Rh₉NbTa₂ (P3̄m1, No. 164)
functional: DFT (PBEsol)
bulk modulus B: 290 GPa

Ga5AlPSb5 (P3m1)
functional: DFT (PBEsol)
bulk modulus B: 55 GPa